DFT results

According to r2SCAN meta-GGA, Ti$_{2}$CGe MAX phase in P6$_{3}$/mmc has a density of states within about 0.2 eV of the Fermi energy of 0.395 states/eV per atom.
At the GGA-PBEsol level, cubic BaCl$_{2}$ in Fm-3m shows a calculated min. direct gap of 5.530 eV.
At the DFT-LDA level, LiIrGa2 in Fm-3m (at 12 GPa) shows a density of states within about 0.2 eV of the Fermi energy of 0.340 states/eV per atom and a mean Fermi velocity ⟨v$_{F}$⟩ of 8.800 10⁵ m/s.
According to GGA-PBEsol, AlB$_{2}$N$_{2}$P in P3m1 ((0001) in-plane biaxial strain of -2%) has an incompressibility of 222 GPa.